Simulation summary

compound	case	method	remark	Hf 4f binding energy relative to gas-phase HfF4 (solid referenced to the Fermi level, gas to the vacuum level) [eV]
monoclinic HfO2(010) between Mo(110) electrodes with 5.6 more O per nm²	Hf atom (bonded to 6 O at 2.03 to 2.29 Å; 2.2 Å from the defect's centre; 3.2 Å into the monoclinic HfO2(010) from the electrode's outer plane) at an O vacancy (4.3 Å into the monoclinic HfO2(010) from the electrode's outer plane) in a stack	LAK ΔSCF on r2SCAN geometries	atoms' shifts narrowly missed their lab check; one small model of the interface; a lower structure may be missing; the oxide's binding energies are probably too high	-8.77
amorphous HfO2 capacitor with TiN(001) electrodes	Hf atom (bonded to 6 O at 1.95 to 2.50 Å and 1 N at 2.31 Å; bonded to the added O; 2.4 Å into the amorphous HfO2 from the electrode's outer plane) at interstitial O (1.9 Å into the amorphous HfO2 from the electrode's outer plane) in a stack	r2SCAN ΔSCF	atoms' shifts narrowly missed their lab check; one small model of the interface; the stack has a lower, rebuilt form; includes a wider rearrangement of the stack; atoms move off their sites; a final state screened by an electron from the metal, up to 1 eV under the poorly screened one; the oxide's binding energies are probably too high	-8.32